Crystal; Symmetry; Case; Functional; Remark; Result
La-substituted polar orthorhombic HfO₂ with La on 6.25% of cation sites and 1.56% of the O sites vacant to compensate it; -; (001) film, 0% epitaxial strain, one Hf₃₀La₂O₆₃ SQS supercell; LDA; not checked against measurements; "lattice parameter a 5.211 Å; b-axis lattice constant 5.003 Å; c lattice parameter 5.043 Å"
sapphire (aluminum oxide); -; Ir in an interstitial position, charge +2, spin 1/2, about Ci symmetry, nucleus: Al with 6 O at 1.82 to 2.08 Å, 2.87 Å from the atom with the most spin, mean of 2 alike; r2SCAN on HSE06 geometries; the isotropic part lacks core polarization; "isotropic ²⁷Al HFCC -2.93 MHz; axial part b of the aluminum-27 hyperfine interaction (A∥ = A_iso + 2b) 0.57 MHz"
Ir(111) (clean surface); -; "C atom (in C8H24N4Ta; bonded to 3 H and N; one of 8 alike) of the adsorbed product of the step Ta(NMe2)5 → Ta(NMe2)4* + NMe2*, 0.98 nm⁻² coverage"; RPBE ΔSCF on r2SCAN+rVV10 geometries; "its lab check passed, but had no case like this; the product may have lower forms"; C 1s core-level binding energy relative to EF (calibrated against one experimental peak) 284.91 eV
amorphous SiO₂ with 1.4 free OH per nm²; -; reaction Si(OCH3)4* + 4 H* (on O) → Si vacancy holding 4 H + Si(OCH3)4(g) at a top Si atom (originally bonded to 4 O), periodic surface cell, 1.45 nm² in area; ωB97M-V//r2SCAN+rVV10; "not checked against measurements; a state may be metastable; another Si also takes a fifth neighbour, which the equation doesn't show; one patch of a glass that a learned potential made; the site is in a strained three-membered ring; the surface is metastable, as it has a lower form"; energy to desorb the etch product 1.78 eV
amorphous InGaZnO₄ surface with 6.9 OH groups per nm²; -; "band of the bend of CH bonded to two C and O (mixed with the umbrella of CH3 bonded to C; 2 modes per cell) at the reacting site before the step O-AlMe(OiPr)* + H2O → O-Al(OH)(OiPr)* + CH4 (earlier: AlMe2(OiPr) monomer binds at O-H and loses Me as CH4), computational cell 1.2 nm² in area"; r2SCAN+rVV10; one small patch, and a learned potential made the glass; contrib. of named motion to band 63 %
wurtzite gallium(III) nitride; -; Cd substitutional on Ga adjacent to F in an interstitial position, ground-state configuration in each charge state; r²SCAN; "the spin is unsure; not checked against measurements"; "P_min (q = 0), lowest principal value of the elastic dipole tensor Pij (P > 0 for expansion) 19.2 eV; intermediate eigenvalue of the elastic dipole tensor in charge state 0 (positive for lattice expansion) 20.7 eV; highest principal component of the elastic dipole tensor, P_max (charge state 0, positive for expansion of the host) 31.4 eV"
clean p(2×2)-reconstructed Si(100) surface with asymmetric (buckled) dimers after uptake of 3.4 S atoms/nm²; -; periodic surface cell, 1.18 nm² in area; r2SCAN+rVV10; "a rebuilt layer, which a real surface needn't reach; this method missed its lab check on level shifts"; E_vac(modified) − E_vac(unmodified), each relative to the potential deep in the slab 0.53 eV
antipolar orthorhombic (Pbca) Hf0.5Zr0.5O2 with Y on 9.38% of the cation sites and V on 9.38% of the cation sites; -; stress-free, one quasi-random Hf13Zr13Y3V3O64 cell; LDA; not checked against measurements; calculated band gap Eg (counting any defect levels) 1.70 eV
HBr adsorbed on the bare a-HfO₂ surface (a = amorphous); -; intact molecule, surface coverage 0.84 nm^-2; r2SCAN+rVV10; "one small patch, and a learned potential made the glass; at best metastable, as a reacted form is lower in r2SCAN+rVV10"; "shortest bond length between an Br atom of the adsorbate and an Hf atom of the surface 2.93 Å; largest change in d(Br–H) from the free to the adsorbed molecule 0.008 Å"
NH₃-assisted hydrolysis of the Si–N bond in the silicon nitride cluster model Si(NH₂)(OH)₂-N(SiH₃)₂ in aqueous solution; -; 3 additional explicit water molecules, 1 M etchant, associative mechanism; r2SCAN-D4/SMD//B3LYP-D4; "this method missed its lab check; the change with temperature is unreliable; ωB97M-V's Si-N barriers are far below those from measured etch rates"; log10 of the reaction rate per bond in 1/s from the Eyring equation at 80 °C with 1 M etchant 3.9
free-standing single-layer hexagonal BN; -; one impact of a neutral 25 eV Ar atom, incident along the normal, aimed at a point 0.1 Å from the middle of the widest gap between the top atoms, on a line that passes 1.35 Å from N at the top and 1.38 Å from B at the top, slab at 0 K, depths below the host's highest atom, negative above it; r2SCAN molecular dynamics; one trajectory, not a mean; "projectile depth after 1.2 fs -3.22 Å; projectile depth after 7.1 fs -2.57 Å; projectile depth after 13 fs -1.93 Å; projectile depth after 20.6 fs -1.24 Å; projectile depth after 22 fs -1.15 Å; projectile depth after 49.1 fs -0.84 Å"
zirconium monocarbide; Fm3̄m; Ta substitutional on Zr; PBEsol on r2SCAN geometries; not checked against measurements; Ta impurity formation energy, referenced to bulk Ta and bulk Zr 0.14 eV
single Fe adatom on clean InP(110); -; -; PBEsol; "the same calculation in r2SCAN+rVV10 missed its lab check on barriers; the adatom is metastable, as it's lower once it enters or rearranges the surface; it may sink or react before it hops; it lies within the top layers, so is no ordinary adatom; assumes that the spin changes freely along the path; functionals disagree on its spin"; "ΔE_hop, easy direction 0.577 eV; adatom migration barrier for hopping in the second most favorable direction 1.587 eV"
Al₂O₃ layer on the (0001) surface of Al₀.₂₅Ga₀.₇₅N; -; "O atom (bonded to 3 Al at 1.82 to 1.85 Å; 1.5 Å from the defect's centre; 3.7 Å into the amorphous Al2O3 from the interface at the Ga face (0001) of Al0.25Ga0.75N) at an O vacancy (charge +2; 2.7 Å into the amorphous Al2O3 from the interface at the Ga face (0001) of Al0.25Ga0.75N) in a stack"; HSE06 ΔSCF; "atoms' shifts narrowly missed their lab check; one small model of the interface; the glass has partly ordered"; O 1s CLS vs. the same atom with the defect absent 2.73 eV
gaseous SbH2(NEtMe); -; name: (ethylmethylamido)dihydridoantimony; binary-encounter-Bethe (BEB) theory on G0W0 levels//ωB97X-D3(BJ); not checked against measurements; "electron-impact total ionization cross section (TICS) at 70 eV 17.1 Å²; electron-impact total ionization cross section (TICS) at 100 eV 16.3 Å²; electron-impact total ionization cross section (TICS) at 200 eV 12.5 Å²; electron-impact total ionization cross section (TICS) at 500 eV 7.16 Å²; electron-impact total ionization cross section (TICS) at 1000 eV 4.29 Å²"
CuAl2; I4/mcm; V on Cu's site; PBEsol on r2SCAN geometries; -; local magnetic moment on V 0.62 μB
monoclinic zirconium dioxide; -; La substitutional on Zr adjacent to H in an interstitial position, q = 0; r²SCAN; -; "net atomic charge from Bader analysis for one Zr atom 4.4 Å from the center of the defect 2.66 e; net atomic charge from Bader analysis for one O atom 4.6 Å from the center of the defect -1.35 e; net atomic charge from Bader analysis for one O atom 4.7 Å from the center of the defect -1.35 e"
amorphous In-Zn-O with In:Zn = 1:5; -; "H atom (neighbours Zn at 1.67 Å (which has 3 O), In at 2.22 Å (4 O); nearest O at 2.82 and 2.96 Å) at an O vacancy holding one H (charge 0; as H on metal; the missing O was bonded to 2 In and 1 Zn; nearest metals Zn at 2.0 Å, In at 2.1 Å, In at 2.6 Å, Zn at 2.8 Å and Zn at 3.0 Å)"; HSE06 on r2SCAN geometries; "a learned potential made the glass; it may ionize in a larger cell; this form is never the stable one in HSE06"; s-orbital spin population in the atom's PAW sphere 0.033 electrons
metathesis reaction PtF₆ + GeH₄ → PtHF₅ + GeH₃F in the gas phase; -; -; ωB97X-D3(BJ); -; "internuclear separation of the reacting Pt–F bond in the first reactant 1.82 Å; Mayer's bond order for the reacting platinum-fluorine bond in the first-listed reactant 0.93; Hirshfeld partial charge on the Pt atom of the first reactant 1.05 e; length of the reacting Ge–H bond in the second reactant 1.53 Å; Mayer bond order of the reacting Ge-H bond in the second reactant 0.96; net atomic charge of Ge in the second reactant from Hirshfeld analysis 0.24 e"
isolated Au adatom on Mo(110) under 3% biaxial tensile strain; -; -; RPBE; the same calculation in r2SCAN+rVV10 missed its lab check on metal adatoms; atomic adsorption energy with respect to the isolated atom (negative means binding) -3.191 eV
*CH₃OH → *CH₃O + *H on CH₃*-precovered Ru(0001), 5.9 CH₃* nm⁻²; -; slab area 1.02 × 10⁻¹⁴ cm² per cell; r2SCAN+rVV10//rev-vdW-DF2; "the same calculation in rev-vdW-DF2 missed its lab check on clean surfaces' barriers; any barrier to entering the layer is left out"; Ea,app (from the gas-phase reactant) 0.06 eV
amorphous In-Zn-O with In:Zn = 1:1; -; "O atom (bonded to 2 In and 2 Zn; 3.25 Å from the defect) at interstitial H (charge -1; as a hydroxyl; nearest metals In at 2.5 Å, In at 2.5 Å, In at 2.7 Å, Zn at 2.8 Å and In at 2.9 Å)"; HSE06 on r2SCAN geometries; "such values missed their lab check; a learned potential made the glass; it may ionize in a larger cell; metals trap two of the electrons, and in HSE06 such forms are almost never as stable as charge +1"; nuclear quadrupole coupling constant C_Q of ¹⁷O 2.65 MHz
N vacancy near the Si₃N₄/GaN interface, polar faces of GaN; -; 1.4 Å from the Si₃N₄/Ga-face GaN(0001) interface (interface 1), on the GaN side; r²SCAN; "one site in one model; one charge is only metastable; the defect moves or rebonds away from this site; the same calculation in HSE06 missed its lab check"; Fermi level position above the GaN VBM where the stable charge state changes between -1 and -3 3.28 eV
rock-salt MgO with 2 Al on Mg sites and 1 Mg vacancy in a 16-formula-unit supercell; -; lowest-energy arrangement found, stress-free, space group I4/mmm, pseudocubic axes with a ≤ b ≤ c, single domain at 0 K, clamped strain; PBEsol; "the same calculation in r2SCAN+rVV10 missed its lab check; r2SCAN+rVV10 misses the rise in permittivity seen in real (Be,Mg)O films"; "average static dielectric constant 15.4; static k-value in the a direction 25.6; b-axis static dielectric constant 10.3; c-axis static κ 10.3"